## V₄Cr (R3̄m)
PBEsol results
heat of formation: -0.04 eV per atom

## RbF (Cmcm)
RPA@r²SCAN results
heat of formation: -2.82 eV per atom
experimental value: RbF (Fm-3m): formation enthalpy = -549.3 kJ/mol (298 K)